When a C atom (bonded to 1 C at 1.60 Å and 3 Si at 1.88 to 1.92 Å; 1.2 Å from the defect's centre; 1.3 Å into the 4H-SiC from the interface at the Si face (0001) of 4H-SiC) at a regular C-C bond with added H (charge -1; 0.5 Å into the 4H-SiC from the interface at the Si face (0001) of 4H-SiC) in a stack of SiO2 on the polar faces of 4H-SiC (model 4) is calculated with HSE06 (remark: one small model of the interface; the named bond stays whole, and another breaks), the IAO partial charge on C in the ground state is -0.81 e.